Within DFT (r2SCAN), CaIrO$_{4}$ (calcium iridium oxide) (space group #43) is found to have a D$_{calc}$ of 6.55 g/cm^3 and an atomization energy per atom of 4.94 eV/atom.
Within hybrid DFT (HSE06), CsAsF$_{6}$ (space group #148) is found to have a theoretical smallest valence-to-conduction band separation at the same k-point of 8.51 eV.
Within DFT (r2SCAN), LuBaO$_{2}$Cl (space group #62) is found to have a theoretical smallest valence-to-conduction band separation at the same k-point of 2.84 eV.
Ba$_{2}$CaAl$_{3}$Si$_{3}$ (barium calcium aluminum silicide) (space group #189) was studied in DFT (r2SCAN), where its V/N equals 26 Å^3/atom.
Within hybrid DFT (HSE06), RaBaZr$_{2}$O$_{6}$ (radium barium zirconium oxide) (space group #123) is found to have a theoretical smallest valence-to-conduction band separation at the same k-point of 4.91 eV.
alpha-AgF$_{2}$ was studied in r2SCAN+rVV10, where its net spin moment equals 0.0 μ_B/atom.
Within DFT (r2SCAN), La2MgAl2 (space group Cmmm) is found to have a net spin moment of 0.0 μ_B/atom.
Within DFT (r2SCAN), Sr$_{2}$GeReO$_{6}$ (space group #225) is found to have a V/N of 12 Å^3/atom.
Ta$_{3}$BAs$_{2}$ (space group #194) was studied in DFT-PBE, where its bulk modulus B equals 192 GPa.
Within r2SCAN+U, Sr$_{3}$MnNb$_{2}$O$_{9}$ (strontium manganese niobium oxide) (space group #164) is found to have a net spin moment of 0.0 μ_B/atom.
the Sc-Ru compound ScRu$_{2}$ (space group #227) was studied in DFT (r2SCAN), where its D$_{calc}$ equals 8.46 g/cm^3, its decomposition energy ΔE$_{d}$ (compound minus competing phases) equals 45 meV per atom, its atomization energy per atom equals 5.90 eV/atom and its DOS at E$_{F}$ equals 0.80 per eV per atom.
Cs$_{3}$MnS$_{4}$ (cesium manganese sulfide) (space group #114) was studied in DFT-PBE, where its theoretical smallest valence-to-conduction band separation at the same k-point equals 1.03 eV.